First-principles data

Nb4InSiC2 (space group P-6m2) was studied in r²SCAN+SOC, where its density of states within about 0.4 eV of the Fermi energy equals 0.420 states/eV per atom.
Within MS-PBEl, Nb6CuAs2 (space group P-62m) is found to have a theoretical band gap of 0.00 eV.